{"compound": "B2EuIr2LaN2", "space_group": "P4mm", "method": "r2SCAN meta-GGA", "optical dielectric constant (real part, 633 nm)": 4.1, "imaginary dielectric function ε2(633 nm)": 13}
{"compound": "Al4CuIrSr2", "space_group": "Amm2", "method": "r2SCAN meta-GGA", "optical dielectric constant (real part, 633 nm)": -5.6, "imaginary dielectric function ε2(633 nm)": 11}
{"compound": "Ag2Au2Zn", "space_group": "Cmc21", "method": "r2SCAN meta-GGA", "optical dielectric constant (real part, 633 nm)": -18, "imaginary dielectric function ε2(633 nm)": 8.9}
{"compound": "La2Pd6Al", "space_group": "R-3m", "method": "r2SCAN meta-GGA", "optical dielectric constant (real part, 633 nm)": 8.5, "imaginary dielectric function ε2(633 nm)": 16}
{"compound": "Al2W", "space_group": "Cmcm", "method": "r2SCAN meta-GGA", "optical dielectric constant (real part, 633 nm)": 15, "imaginary dielectric function ε2(633 nm)": 15}
{"compound": "AlFeIrRh", "space_group": "F-43m", "method": "r2SCAN meta-GGA", "optical dielectric constant (real part, 633 nm)": 15, "imaginary dielectric function ε2(633 nm)": 26}
{"compound": "AlNTi3", "space_group": "C2/m", "method": "r2SCAN meta-GGA", "optical dielectric constant (real part, 633 nm)": 2.2, "imaginary dielectric function ε2(633 nm)": 20}
{"compound": "Ni5GaTe2", "space_group": "I4/mmm", "method": "r2SCAN+rVV10", "optical dielectric constant (real part, 633 nm)": -4.7, "imaginary dielectric function ε2(633 nm)": 25}
{"compound": "Pd3Pt3In2", "space_group": "Pmmm", "method": "r2SCAN meta-GGA", "optical dielectric constant (real part, 633 nm)": -10, "imaginary dielectric function ε2(633 nm)": 29}
{"compound": "Ni3Si4Y2Zn", "space_group": "P-4m2", "method": "r2SCAN meta-GGA", "optical dielectric constant (real part, 633 nm)": 4.7, "imaginary dielectric function ε2(633 nm)": 13}
{"compound": "Hf5NbN6", "space_group": "C2/m", "method": "r2SCAN meta-GGA", "optical dielectric constant (real part, 633 nm)": -21, "imaginary dielectric function ε2(633 nm)": 9.4}
{"compound": "SrNi2Ga5", "space_group": "Immm", "method": "r2SCAN meta-GGA", "optical dielectric constant (real part, 633 nm)": -8.3, "imaginary dielectric function ε2(633 nm)": 19}